At the a learned potential (on structures that it relaxed and DFT didn't) level, WLiNaO<sub>4</sub> [#74] (ion: Li, by: vacancy, directions: 1) shows a migration barrier for Li by vacancies, by a learned potential of 0.15 eV.